Simulation summary

compound & space group & case & method & calculated VBM–CBM gap [eV] \\
\hline
Cd₄PTe₂Br & Pmm2, no. 25 & +1.6% uniaxial strain along [100] & GLLB-SC & 0.98 \\
Nb₂TaN₃ & P3̄m1, no. 164 & - & r2SCAN meta-GGA & 0.00 \\